First-principles data

Q: What does PET-MAD-S 1.6 (machine-learned potential) give for BaSrZrS4 [P21/m]?
A: The wavenumber of the lowest-lying optical phonon at the Brillouin zone centre (negative if imaginary) is -62.69 1/cm.

Task: estimate the OFR2 result for Ti6GeSb [Pm-3].
Answer: atomic volume 16.5 Å³ per atom